Crystal & Symmetry & System & Functional & Remark & Result \\
\hline
HfO$_{2}$ & - & knocked-on oxygen atom, monoclinic baddeleyite lattice (a < b < c, β = 99°), single 20.6 eV recoil of an atom with 4-fold Hf coordination, simulation box of 192 atoms at 0 K, initial velocity roughly 3° from [$\bar{1}$00] and 43° from the vector to a bonded neighbor, along a line passing 1.2 Å from the O atom 2.2 Å in front & RPBE on r2SCAN geometries & not checked against measurements; may be off, as a trajectory didn't conserve energy well & maximum potential energy along the trajectory relative to the perfect crystal 13.80 eV \\
Si$_{3}$N$_{4}$ & - & knocked-on nitrogen atom, beta-Si$_{3}$N$_{4}$ lattice, 182 atoms, 0 K, site with 3 Si nearest neighbours and on no triad axis, [0.1 -0.05 -0.05 1] knock-on at 38° to an outgoing bond vector, extrapolating to pass 1.1 Å from a Si site after 1.4 Å, single run at recoil energy 20.6 eV & RPBE on r2SCAN geometries & not checked against measurements & maximum potential energy along the trajectory relative to the perfect crystal 16.44 eV \\
SiC & P6$_{3}$mc & knocked-on silicon atom, one simulation of a 20.6 eV primary knock-on atom with 4 bonds to C on one of the crystallographically distinct 4H sites, supercell of 192 atoms at 0 K, launched in the [1 -0.01 -0.99 -0.23] direction, 4° from head-on to a bonded atom, along a line missing the carbon atom 1.9 Å ahead by 0.1 Å & PBEsol on r2SCAN geometries & not checked against measurements & maximum potential energy along the trajectory relative to the perfect crystal 15.87 eV \\
Ge & Fd$\bar{3}$m & knocked-on germanium atom, E$_{PKA}$ = 17.2 eV, single run, coordination 4 Ge, 144-atom box, 0 K, recoil angle ≈3° to [100] and 52° to a PKA-to-neighbor bond vector, impact parameter b = 1.9 Å for Ge 1.5 Å ahead & r2SCAN & not checked against measurements & maximum potential energy along the trajectory relative to the perfect crystal 14.85 eV \\
AlN & P6$_{3}$mc & knocked-on nitrogen atom, wurtzite-type, 192-atom supercell at 0 K, one trajectory, recoil atom 4-fold coordinated by Al, launched with 39.1 eV along [-0.37 1 -0.63 0.32], 20° from head-on with a bonding partner, Al atom 1.8 Å along the launch line and 0.7 Å off it & r2SCAN molecular dynamics & - & E$_{pot}$(t = 292.74 fs) − E$_{pot}$(perfect crystal) 18.00 eV \\
ordered Si$_{0.5}$Ge$_{0.5}$ & F$\bar{4}$3m & knocked-on silicon atom, E$_{PKA}$ = 18.8 eV, single run, coordination 4 Ge, 144-atom box, 0 K, recoil angle ≈3° to [100] and 53° to a PKA-to-neighbor bond vector, impact parameter b = 1.8 Å for Ge 4.2 Å ahead & r2SCAN & not checked against measurements & maximum potential energy along the trajectory relative to the perfect crystal 15.82 eV \\
MgO & Fm$\bar{3}$m & knocked-on magnesium atom, E$_{PKA}$ = 56.3 eV, single run, coordination 6 O, 184-atom box, 0 K, recoil angle ≈3° to [211] and 37° to a PKA-to-neighbor bond vector, impact parameter b = 1.1 Å for O 3.5 Å ahead & r2SCAN molecular dynamics & - & E$_{pot}$(t = 385.67 fs) − E$_{pot}$(perfect crystal) 19.13 eV \\
GaAs & F$\bar{4}$3m & knocked-on arsenic atom, single 14.3 eV recoil along [1 0.08 0.09] in a 144-atom cell at 0 K, 4-fold Ga coordination, launched 55° from the vector to a bonded neighbour, initial line of flight passing 1.5 Å from the Ga atom 4.5 Å ahead & r2SCAN & not checked against measurements & maximum potential energy along the trajectory relative to the perfect crystal 12.39 eV \\
Si & Fd-3m & recoiling Si atom, bonded to 4 Si, 144-atom cell at 0 K, kicked along [1 0.31 -0.38], 56° from pointing at a bonded neighbour, on a line that passes 0.2 Å from the Si atom 4.5 Å ahead, one trajectory after a recoil of 17.2 eV & r2SCAN & not checked against measurements & maximum potential energy along the trajectory relative to the perfect crystal 15.22 eV \\
SiO$_{2}$ & - & knocked-on oxygen atom, α-quartz type, PKA coordinated by 2 Si, 180-atom supercell, 0 K, recoil direction [-0.78 1 -0.22 -0.16], 89° from the direction to a bonded neighbor, impact parameter 0.8 Å with the O atom 3.5 Å ahead, PKA energy 13.1 eV, single trajectory & PBEsol on r2SCAN geometries & not checked against measurements & maximum potential energy along the trajectory relative to the perfect crystal 10.19 eV \\
Al$_{2}$O$_{3}$ & - & knocked-on aluminum atom, corundum-type, 6-fold O coordination, 190-atom cell, T = 0 K, single 56.3 eV recoil event along [1 -0.81 -0.19 -0.49], 39° from the vector to a bonded neighbor, aimed to pass 0.7 Å from the Al atom 3.1 Å ahead & r2SCAN & not checked against measurements & maximum potential energy along the trajectory relative to the perfect crystal 38.43 eV \\
C & Fd$\bar{3}$m & knocked-on carbon atom, single 56.3 eV recoil along [-1 -0.48 0.9] in a 184-atom cell at 0 K, 4-fold C coordination, launched 16° from the vector to a bonded neighbour, initial line of flight passing 0.4 Å from the C atom 1.5 Å ahead & r2SCAN molecular dynamics & - & E$_{pot}$(t = 2.25 fs) − E$_{pot}$(perfect crystal) 16.74 eV; E$_{pot}$(t = 3.45 fs) − E$_{pot}$(perfect crystal) 28.05 eV; E$_{pot}$(t = 4.99 fs) − E$_{pot}$(perfect crystal) 16.22 eV; E$_{pot}$(t = 7.17 fs) − E$_{pot}$(perfect crystal) 21.63 eV; E$_{pot}$(t = 10.65 fs) − E$_{pot}$(perfect crystal) 30.79 eV; E$_{pot}$(t = 16.53 fs) − E$_{pot}$(perfect crystal) 40.99 eV \\
MoS$_{2}$ & - & knocked-on molybdenum atom, 2H polytype, bonded to 6 S, 150-atom cell at 0 K, at r2SCAN+rVV10's lattice, kicked about 3° off the line of one of its bonds, towards that neighbour, 3° from pointing at a bonded neighbour, 130° from the c axis, on a line that passes 0.1 Å from the S atom 2.4 Å ahead, one trajectory after a recoil of 17.2 eV & r2SCAN molecular dynamics & - & E$_{pot}$(t = 67.49 fs) − E$_{pot}$(perfect crystal) 14.39 eV; E$_{pot}$(t = 103.96 fs) − E$_{pot}$(perfect crystal) 13.81 eV; E$_{pot}$(t = 151.62 fs) − E$_{pot}$(perfect crystal) 14.47 eV; E$_{pot}$(t = 231.18 fs) − E$_{pot}$(perfect crystal) 13.75 eV; E$_{pot}$(t = 342.65 fs) − E$_{pot}$(perfect crystal) 12.93 eV \\